## orthorhombic Hf$_2$PbSrO$_6$ in #44
r2SCAN results
a-axis hole effective mass: 1.7 m0
effective hole mass parallel to b: 1.8 m0
m$_h$* along c: 5.5 m0

## triclinic MoNb$_2$Ti$_4$ in #2
r2SCAN results
remark: metallic, and in good metals electrons carry most of the heat
ratio of bulk to shear moduli (K/G): 3.48
compressional wave velocity: 5.44 km/s
transverse wave speed c$_T$: 2.48 km/s
Debye sound velocity v$_D$: 2.79 km/s
Debye characteristic temperature: 323 K
minimum lattice thermal conductivity: 0.87 W/mK